DFT results

Crystal & Case & Method & Remark & d_TS(Ta–N) of the bond cleaved in the reaction [Å] & Lower bound on the imaginary frequency along the reaction coordinate at the transition state [cm-1] \\
\hline
clean W(110) & reaction Ta(NtBu)(NMe2)3 → Ta(NMe2)3* + NtBu* (Ta(NtBu)(NMe2)3 = (tert-butylimido)tris(dimethylamido)tantalum), 1.13 nm² cell & r²SCAN+rVV10 & crowded by its periodic images & 2.62 & 86 \\